Calculated properties

Calculations on Al3Co3Nb2 [P4mm, tetragonal] with AM05 yield a density of states within about 0.2 eV of the Fermi energy of 0.720 states/eV per atom.
Calculations on BaCaNbO6Ta [F-43m, cubic] with DFT-LDA yield a density of states within about 0.2 eV of the Fermi energy of 0.243 states/eV per atom.
Calculations on Al2AsIn3N4 [Imm2, orthorhombic] (-0.8% biaxial strain in the (001) plane) with DFT (PBEsol) yield a density of states within about 0.2 eV of the Fermi energy of 0.086 states/eV per atom, an elastic strain energy of 0.891 meV per atom and an average of the two in-plane principal stresses (tension taken as positive) of -1.087 GPa.
With HISS, we obtain for LiNiY [Pmma, orthorhombic] a density of states within about 0.2 eV of the Fermi energy of 0.572 states/eV per atom.
Calculations on CrMoV8 [C2/m, monoclinic] with HSE06 hybrid DFT yield a density of states within about 0.2 eV of the Fermi energy of 1.040 states/eV per atom.
Calculations on N3Ti4 [I4/mmm, tetragonal] with SCAN yield a density of states within about 0.2 eV of the Fermi energy of 0.520 states/eV per atom.
Calculations on AuCu2In [P4/mmm, tetragonal] with SCAN+rVV10 yield a density of states within about 0.2 eV of the Fermi energy of 0.272 states/eV per atom and a mean carrier speed at the Fermi energy of 11.72 10⁵ m/s.
Calculations on B5N2Sb3 [Cm] with DFT (PBEsol) yield a density of states within about 0.2 eV of the Fermi energy of 0.117 states/eV per atom.
With DFT (PBEsol), we obtain for Co2Se3 [P21/m, monoclinic] (-0.5% uniaxial strain along [001]) a density of states within about 0.2 eV of the Fermi energy of 0.689 states/eV per atom, an elastic strain energy of 0.126 meV per atom and a uniaxial stress (tension positive) of -0.445 GPa.
With HSE06 hybrid DFT, we obtain for Ru4SnZn3 [I4/mmm, tetragonal] a density of states within about 0.2 eV of the Fermi energy of 0.877 states/eV per atom, a shear modulus (VRH average) of 79.14 GPa, a Young's modulus (Voigt–Reuss–Hill average) of 210.1 GPa, a second-order elastic constant C11 of 345.0 GPa, a second-order elastic constant C12 of 92.86 GPa and a second-order elastic constant C13 of 165.9 GPa.
Calculations on BMg2Pt4 [Cmmm, orthorhombic] (at 6 GPa) with DFT-LDA yield a density of states within about 0.2 eV of the Fermi energy of 0.296 states/eV per atom.
Calculations on Si3Se4 [C2/m] with r²SCAN+D3(BJ) yield a density of states within about 0.2 eV of the Fermi energy of 0.294 states/eV per atom.